Simulation summary

Compound	Space group	Case	Functional	Result
TaNb$_{2}$N$_{3}$	-	(10-10) film, about 7 Å thick ({11-20} on the underlying hexagonal axes), with As for the outermost N	r2SCAN	mean density of states in a window of roughly ±0.2 eV centred on E$_{F}$ 0.469 states/eV per atom
cubic CsRb	Pm$\bar{3}$m	-	PBEsol	mean density of states in a window of roughly ±0.2 eV centred on E$_{F}$ 1.095 states/eV per atom; average Fermi velocity 5.353 10⁵ m/s
NiSi2	-	(111) film, about 9 Å thick, with W for the outermost Si	LDA	mean density of states in a window of roughly ±0.2 eV centred on E$_{F}$ 1.008 states/eV per atom; maximum site-projected spin moment 0.000 μB
CsCl-type rhodium aluminide	-	-	PBEsol	mean density of states in a window of roughly ±0.2 eV centred on E$_{F}$ 0.286 states/eV per atom; average Fermi velocity 5.529 10⁵ m/s
orthorhombic nickel monosilicide(100) surface	Pnma	10.4 Å film	PBEsol	mean density of states in a window of roughly ±0.2 eV centred on E$_{F}$ 0.398 states/eV per atom
tetragonal tungsten disilicide(001) surface	I4/mmm	15.7 Å film	PBE	mean density of states in a window of roughly ±0.2 eV centred on E$_{F}$ 0.377 states/eV per atom
B2 YCu	-	-	r2SCAN	mean density of states in a window of roughly ±0.2 eV centred on E$_{F}$ 0.541 states/eV per atom; average Fermi velocity 6.389 10⁵ m/s
tetragonal LaNi$_{2}$SiGe(110) surface	I4mm	6.2 Å film	r2SCAN	mean density of states in a window of roughly ±0.2 eV centred on E$_{F}$ 0.576 states/eV per atom